First-principles data

Q: What does r2SCAN on r2SCAN+rVV10 geometries give for intact adsorbed CF3COOH on bare CoSi2(111), ending in a Si-Co-Si trilayer (coverage 0.91 per nm²) (remark: at best metastable, as a reacted form is lower)?
A: The work function after adsorption is 5.04 eV.

Q: What does r2SCAN on r2SCAN+rVV10 geometries give for reacted F2 (split into 2 × F (on Ru)) on bare Ru(0001) surface (coverage 0.99 per nm²) (remark: other products may be lower)?
A: The work function after adsorption is 5.29 eV.

Task: estimate the r2SCAN on r2SCAN+rVV10 geometries result for reacted SiH3(NiPr2) (split into C6H16NSi (on O) and H (on Mo)) on Mo(110), with half a layer of O in threefold hollows (2×1) (coverage 0.89 per nm²) (remark: other products may be lower).
Answer: work function after adsorption 4.17 eV

Task: estimate the r2SCAN on r2SCAN+rVV10 geometries result for intact adsorbed EtSH on bare Rh(111) surface (coverage 1.01 per nm²) (remark: at best metastable, as a reacted form is lower).
Answer: work function after adsorption 4.00 eV

Task: estimate the r2SCAN on r2SCAN+rVV10 geometries result for intact adsorbed OH on bare Cu(111) surface (coverage 1.14 per nm²).
Answer: work function after adsorption 4.40 eV

Q: What does r2SCAN on r2SCAN+rVV10 geometries give for reacted GaCl3 (split into Cl2Ga (on Ir) and Cl (on Ir)) on bare Ir(111) surface (coverage 0.98 per nm²) (remark: other products may be lower)?
A: The work function after adsorption is 5.80 eV.

Q: What does r2SCAN on r2SCAN+rVV10 geometries give for reacted Cl2 (split into 2 × Cl (on Ta)) on adsorbate-free cubic-phase TaN(100) with structural distortion (coverage 0.65 per nm²) (remark: the thin slab distorts; the surface is metastable, as it has a lower form; other products may be lower)?
A: The work function after adsorption is 3.99 eV.

Q: What does r2SCAN on r2SCAN+rVV10 geometries give for intact adsorbed Ti(OMe)4 on bare RuAl(110) (coverage 1.00 per nm²)?
A: The work function after adsorption is 3.83 eV.

Q: What does r2SCAN on r2SCAN+rVV10 geometries give for intact adsorbed ZnEt2 on bare C54-TiSi2(001) (coverage 0.64 per nm²) (remark: the thin slab distorts; the surface is metastable, as it has a lower form)?
A: The work function after adsorption is 3.66 eV.

Q: What does r2SCAN on r2SCAN+rVV10 geometries give for intact adsorbed Si2H6 on bare NiSi(010), in the setting Pnma, whose b is the shortest axis (coverage 0.89 per nm²) (remark: the thin slab distorts; the surface is metastable, as it has a lower form; at best metastable, as a reacted form is lower)?
A: The work function after adsorption is 4.62 eV.

Q: What does r2SCAN on r2SCAN+rVV10 geometries give for intact adsorbed HfI4 on (111)-oriented TiN with O on every N site of the next growth layer and H attached to one of every three such O atoms (coverage 1.08 per nm²) (remark: an idealized termination)?
A: The work function after adsorption is 5.47 eV.

Task: estimate the r2SCAN on r2SCAN+rVV10 geometries result for intact adsorbed N2O on clean NiAl(110) (coverage 1.08 per nm²) (remark: at best metastable, as a reacted form is lower).
Answer: work function after adsorption 5.21 eV